DFT results

We ran GGA-PBE on a neutral P monovacancy (next to 1 B) in GaAl$_6$BP$_8$ (P$\bar{4}$2m) (32-atom cell) (remark: doubtful) and found that its total magnetization of the cell is 0.992 Bohr magnetons.
We ran HSE06@PBE on a neutral Li interstitial in magnesite (MgCO$_3$) (R$\bar{3}$c) (40-atom cell) and found that its calculated maximum gap around the Fermi energy is 3.391 eV, its calculated E$_{gap}$ (HOMO-LUMO) is 2.952 eV, its total magnetization of the cell is 1 Bohr magnetons and its largest atomic spin magnetic moment is 0.244 Bohr magnetons.
We ran DFT-LDA on ScGaO$_3$ (R3c) and found that its volume is 10.4 Å³/atom.
We ran r2SCAN meta-GGA on orthorhombic TiNiSi (Pnma) and found that its DOS within ~0.4 eV of E$_F$ is 0.463 states/eV per atom.